Crystal & Symmetry & System & Functional & Result & expt. \\
\hline
WIr2Ga & P4/mmm & - & DFT-r2SCAN & calculated density 18.39 g/cm^3; ⟨dNN⟩ 2.664 Å; unit-cell parameter a 2.834 Å; unit cell dimension c 7.175 Å; average of the 14 shortest interatomic distances from the Ir site 2.859 Å & - \\
PbSnSeTe & P3m1 & - & r²SCAN+rVV10 & calculated density 5.968 g/cm^3; ⟨dNN⟩ 2.864 Å; unit-cell parameter a 4.095 Å; unit cell dimension c 20.40 Å; average of the 4 shortest interatomic distances from the Pb site 3.154 Å & - \\
Ag2MnSeO6 & R3 & - & DFT-r2SCAN & calculated density 6.225 g/cm^3; ⟨dNN⟩ 1.933 Å; unit-cell parameter a 4.949 Å; unit cell dimension c 16.82 Å; average of the 6 shortest interatomic distances from the Se site 1.821 Å & - \\
W3Se5Te & Cm & - & rev-vdW-DF2 & calculated density 9.186 g/cm^3; ⟨dNN⟩ 2.565 Å; unit-cell parameter a 13.51 Å; cell parameter along the b axis 3.345 Å; unit cell dimension c 10.23 Å; conventional-cell β 122.9 degrees & - \\
Ti6W5Ru intermetallic & Immm & - & DFT-r2SCAN & calculated density 11.54 g/cm^3; ⟨dNN⟩ 2.698 Å; unit-cell parameter a 4.447 Å; cell parameter along the b axis 6.365 Å; unit cell dimension c 13.29 Å; average of the 8 shortest interatomic distances from the Ti site 2.732 Å & - \\
titanium ruthenium nickel germanide (TiRuNi2Ge2) & P4mm & - & DFT-PBEsol & calculated density 8.621 g/cm^3; ⟨dNN⟩ 2.395 Å; unit-cell parameter a 3.544 Å; unit cell dimension c 6.310 Å; average of the 9 shortest interatomic distances from the Ru site 2.733 Å & - \\
IrTl2PO8 & Cmmm & - & DFT-r2SCAN & calculated density 8.942 g/cm^3; ⟨dNN⟩ 1.839 Å; unit-cell parameter a 6.689 Å; cell parameter along the b axis 6.959 Å; unit cell dimension c 6.063 Å; average of the 6 shortest interatomic distances from the P site 1.732 Å & - \\
V4NbCN4 & R3m & - & DFT-r2SCAN & calculated density 6.615 g/cm^3; ⟨dNN⟩ 2.067 Å; unit-cell parameter a 2.950 Å; unit cell dimension c 36.43 Å; average of the 6 shortest interatomic distances from the V site 2.070 Å & - \\
Ca2LaPt2PdGa3 & Amm2 & at 6 GPa & DFT-r2SCAN & calculated density 8.856 g/cm^3; ⟨dNN⟩ 2.723 Å; shortest Ca–neighbor distance in the first coordination shell 2.899 Å; distance from calcium to the furthest atom in its first coordination sphere 3.234 Å; volume change -5.931 % & - \\
silver gold bismuth oxide (AgAu3Bi4O8) & Imm2 & - & DFT-r2SCAN & calculated density 9.574 g/cm^3; ⟨dNN⟩ 2.073 Å; unit-cell parameter a 3.575 Å; cell parameter along the b axis 23.93 Å; unit cell dimension c 6.743 Å; average of the 6 shortest interatomic distances from the Bi site 2.405 Å & - \\
Co2Au10InSn3 intermetallic & Cm & spins alternating (110) planes & DFT-PBEsol & calculated density 15.12 g/cm^3; ⟨dNN⟩ 2.733 Å & - \\
Sr3Fe2O4I2 & I4/mmm & - & DFT-r2SCAN & calculated density 5.194 g/cm^3; ⟨dNN⟩ 2.429 Å; unit-cell parameter a 4.045 Å; unit cell dimension c 27.06 Å; average of the 14 shortest interatomic distances from the I site 3.814 Å & - \\
Co5Pt6 intermetallic & Immm & - & DFT-r2SCAN & calculated density 15.72 g/cm^3; ⟨dNN⟩ 2.584 Å; unit-cell parameter a 3.801 Å; cell parameter along the b axis 7.048 Å; unit cell dimension c 11.55 Å; average distance from the Pt site to its first coordination shell 2.793 Å & - \\
Ag8SbP2 & C2/m & - & DFT-r2SCAN & calculated density 8.356 g/cm^3; ⟨dNN⟩ 2.583 Å; unit-cell parameter a 7.922 Å; cell parameter along the b axis 11.33 Å; unit cell dimension c 4.672 Å; conventional-cell β 97.38 degrees & - \\
zirconium tantalum silicide (ZrTa2Si2) & P4/mbm & - & DFT-r2SCAN & calculated density 10.25 g/cm^3; ⟨dNN⟩ 2.576 Å; unit-cell parameter a 6.879 Å; unit cell dimension c 3.488 Å; average of the 4 shortest interatomic distances from the Zr site 2.721 Å & - \\
LuPo & P63/mmc & - & DFT-r2SCAN & calculated density 10.54 g/cm^3; ⟨dNN⟩ 3.145 Å; unit-cell parameter a 4.123 Å; unit cell dimension c 8.221 Å; average of the 6 shortest interatomic distances from the Lu site 3.145 Å & - \\
lithium magnesium tin selenide (Li2MgSnSe4) & I-4 & - & DFT-HSE06 & calculated density 3.807 g/cm^3; ⟨dNN⟩ 2.547 Å; unit-cell parameter a 5.974 Å; unit cell dimension c 11.56 Å; average of the 4 shortest interatomic distances from the Se site 2.559 Å & Li2MgSnSe4 (orthorhombic): density 3.867 g/cm³ (calculated from X-ray cell) \\
Au2GaSb2 & Cmc21 & - & DFT-PBEsol & calculated density 10.04 g/cm^3; ⟨dNN⟩ 2.654 Å; unit-cell parameter a 4.234 Å; cell parameter along the b axis 12.03 Å; unit cell dimension c 9.191 Å; average distance from the Sb site to its first coordination shell 2.954 Å & - \\
strontium titanium oxide (SrTiO3) & P4mm & - & DFT-PBEsol & calculated density 5.175 g/cm^3; ⟨dNN⟩ 2.074 Å; unit-cell parameter a 3.886 Å; unit cell dimension c 3.899 Å; average of the 12 shortest interatomic distances from the Sr site 2.751 Å & SrTiO3 (isometric, Pm-3m): density 5.13 g/cm³ (single crystal) \\
FeAu12In3 intermetallic & P4/mmm & - & DFT-r2SCAN & calculated density 15.96 g/cm^3; ⟨dNN⟩ 2.908 Å; unit-cell parameter a 4.183 Å; unit cell dimension c 16.43 Å; average of the 12 shortest interatomic distances from the Au site 2.941 Å & - \\
Hf3Si3N8 & R3 & - & DFT-r2SCAN & calculated density 7.482 g/cm^3; ⟨dNN⟩ 1.795 Å; unit-cell parameter a 9.184 Å; unit cell dimension c 6.671 Å; average of the 4 shortest interatomic distances from the Hf site 2.076 Å & - \\
TiCo5Pt4 intermetallic & P4/mmm & - & DFT-PBEsol & calculated density 14.41 g/cm^3; ⟨dNN⟩ 2.560 Å; unit-cell parameter a 3.092 Å; unit cell dimension c 13.53 Å; average of the 14 shortest interatomic distances from the Pt site 2.745 Å & - \\
Ti15Cd6Bi2As & Fmmm & - & DFT-r2SCAN & calculated density 7.235 g/cm^3; ⟨dNN⟩ 2.816 Å; unit-cell parameter a 5.766 Å; cell parameter along the b axis 17.28 Å; unit cell dimension c 17.38 Å; average of the 12 shortest interatomic distances from the Cd site 2.997 Å & - \\
FePd6Pt intermetallic & P4/mmm & - & DFT-PBEsol & calculated density 12.91 g/cm^3; ⟨dNN⟩ 2.691 Å; unit-cell parameter a 3.855 Å; unit cell dimension c 7.701 Å; average of the 12 shortest interatomic distances from the Pt site 2.755 Å & - \\